Calculated properties

Formula & Space group & Theory & Remark & Heat of formation [eV atom⁻¹] \\
\hline
SrCaPd2Ga4Si2 & C2 & PBEsol & - & -0.61 \\
Ca3PbGe2O8 & C2 & r²SCAN & - & -2.45 \\
MgRuIn2 & Cmcm & SevenNet-0 (machine-learned potential) & - & -0.12 \\
In2MnTeO8 & Cmmm & r²SCAN & - & -1.59 \\
PtSnS & Pca21 & r²SCAN & - & -0.68 \\
Mn4FeNi3Ge4 & Imm2 & r²SCAN & doubtful & -0.24 \\
TaNbW4Mo2 & P-4m2 & HSE06 & - & -0.11 \\
MgHfNiZn & F-43m & vdW-DF-cx & doubtful: it includes the strain energy of another functional's geometry & -0.24 \\
ZrTi2Re8Al & P3m1 & MACE-MPA-0 (machine-learned potential) & - & -0.19 \\
BaSr4Ca8 & C2/m & PBEsol & - & 0.02 \\
Ti4W4Co4NiPt3 & Immm & r²SCAN & - & -0.20 \\
Cu2VSe3S & Cm & HSE06+D3(BJ) & doubtful: it includes the strain energy of another functional's geometry & -0.38 \\
CoAg & P-3m1 & LDA & doubtful: it includes the strain energy of another functional's geometry & 0.41 \\
CaAgO2 & C2/m & PBEsol & - & -1.66 \\
Ta4Ru & I4/m & r2SCAN+D3(BJ)-ATM & - & -0.25 \\
Hf4CuZn3 & P4/mmm & BEEF-vdW & doubtful: it includes the strain energy of another functional's geometry & -0.14 \\
TiTaZnC & R3m & r2SCAN+SOC & doubtful: it includes the strain energy of another functional's geometry & -0.55 \\
Hg2ZnSTe2 & I-4m2 & r2SCAN+D3(BJ)-ATM & - & -0.31 \\
Ga5N3As2 & C2 & HSE06 & - & -0.28 \\
IrAlF6 & R-3 & PET-MAD-S 1.6 (machine-learned potential) & - & -2.64 \\
Zr3RuLiZn & I4/mmm & PBEsol & - & -0.22 \\
GaGe2Sb & I-42d & SG4 & - & 0.06 \\
Cd3SSe2 & P63mc & HSE06 & - & -0.77 \\
ErHCl & R-3m & MACE-MPA-0 (machine-learned potential) & doubtful: it includes the strain energy of another functional's geometry & -1.44 \\